Calculated properties

[AM05] InGa3, (100) film, about 8 Å thick ({110} on the underlying tetragonal axes), with Pd for the outermost Ga: work function Φ = 3.68 eV